Calculated properties

At the DFT-LDA level, Li6SbAs (P4/mmm) (remark: doubtful: it includes the strain energy of another functional's geometry) shows a mixing energy relative to Li<sub>3</sub>Sb and Li<sub>3</sub>As in the Fm-3m structure of 10.86 meV per atom.